Task: estimate the ωB97M-V/SMD//B3LYP-D4 result for the aqueous-phase oxidation of Si(OH)3-Ge(SiH3)3 (a cluster representing SiGe) at the Si-Ge bond by the HO2⁻ ion (3 additional explicit water molecules, 1 M etchant, stepwise oxidation, alternative to the lowest pathway found) (remark: this method missed its lab check; ωB97M-V's barriers for Ge and SiGe are far above those from measured etch rates).
Answer: Gibbs energy barrier at 25 °C (largest rise from the reactants or any minimum reached first) 58.9 kJ/mol

Task: estimate the LC-ωPBE-D3(BJ)/SMD//B3LYP-D4 result for the aqueous cleavage of the Si-N bond of SiF3-NHSiH3 (a cluster model of silicon nitride) by F⁻ (2 further explicit waters, etchant at 1 mol/L, associative path) (remark: this method missed its lab check; ωB97M-V's Si-N barriers are far below those from measured etch rates).
Answer: Gibbs energy barrier at 25 °C (largest rise from the reactants or any minimum reached first) 44.7 kJ/mol and log10 of the Eyring rate per bond in s⁻¹ (25 °C, 1 mol/L of etchant) 5.0

Task: estimate the LC-ωPBE-D3(BJ)/SMD//B3LYP-D4 result for H3O⁺-mediated Ge–Si bond hydrolysis in GeH(SiH3)(OH)–SiH3 (SiGe cluster model) in aqueous solution (+3 explicit H2O, [etchant] = 1 mol/L, alternative to the lowest-barrier path, dissociative) (remark: this method missed its lab check; rough, as a constrained structure stands in for a saddle; probably too high, as the hydronium must stay beside the bond; ωB97M-V's barriers for Ge and SiGe are far above those from measured etch rates).
Answer: Gibbs energy barrier at 25 °C (largest rise from the reactants or any minimum reached first) 205.5 kJ/mol

Q: What does PBE0-D3(BJ)/SMD//B3LYP-D4 give for Si–O bond cleavage in Si(OH)3-OGe(OH)3 (a cluster model of SiGe oxide) by aqueous H2F3⁻ (3 extra explicit H2O, [etchant] = 1 M, associative pathway) (remark: this method missed its lab check)?
A: The Gibbs energy barrier at 25 °C (largest rise from the reactants or any minimum reached first) is 48.1 kJ/mol and the log10 of the Eyring rate per bond in s⁻¹ (25 °C, 1 mol/L of etchant) is 4.4.

Task: estimate the r2SCAN-D4/SMD//B3LYP-D4 result for the reaction of Si(OH)3-Si(OH)3 with H2O in water breaking the Si-Si bond (Si cluster model) (associative mechanism in pure water, 3 extra explicit H2O, alternative to the lowest-energy path found) (remark: this method missed its lab check).
Answer: Gibbs energy barrier at 25 °C (largest rise from the reactants or any minimum reached first) 113.7 kJ/mol

Q: What does ωB97M-V/C-PCM//B3LYP-D4 give for the wet-etch step in which aqueous HF2⁻ and NH4⁺ together break the Si-N bond of the SiCN model Si(CH3)(NH2)2-NHSiH3 (3 more waters included explicitly, 1 mol dm⁻³ etchant with its components already associated, proceeds associatively) (remark: this method missed its lab check; probably overstates the barrier, as another protonated group would leave first; another path, with a much lower barrier, may be taken instead; ωB97M-V's Si-N barriers are far below those from measured etch rates)?
A: The Gibbs energy barrier at 25 °C (largest rise from the reactants or any minimum reached first) is 44.5 kJ/mol and the log10 of the Eyring rate per bond in s⁻¹ (25 °C, 1 mol/L of preassociated etchant) is 5.0.

Task: estimate the ωB97M-V/C-PCM//B3LYP-D4 result for the aqueous cleavage of the Si-N bond of Si(NHSiH3)(OH)2-NHSiH3 (a cluster model of silicon nitride) by H2F3⁻ (3 further explicit waters, etchant at 1 mol/L, associative path) (remark: this method missed its lab check; ωB97M-V's Si-N barriers are far below those from measured etch rates).
Answer: Gibbs energy barrier at 25 °C (largest rise from the reactants or any minimum reached first) 58.9 kJ/mol and log10 of the Eyring rate per bond in s⁻¹ (25 °C, 1 mol/L of etchant) 2.5

Q: What does ωB97M-V/C-PCM//B3LYP-D4 give for the cleavage of the In–O bond by aqueous F⁻ in the InCl2(H2O)-OIn(OH)2(H2O) cluster model of In2O3 (3 added explicit waters, c(etchant) = 1 mol/L, via initial addition of the new group to the metal) (remark: this method missed its lab check; the metal has fewer neighbors than in many solids, so may react far more easily than its film; the metal may hold too few waters; ωB97M-V's barriers on metals are below measured ones; forms with a further bridge, which can be much lower, were left out)?
A: The Gibbs energy barrier at 25 °C (largest rise from the reactants or any minimum reached first) is 50.9 kJ/mol and the log10 of the Eyring rate per bond in s⁻¹ (25 °C, 1 mol/L of etchant) is 3.9.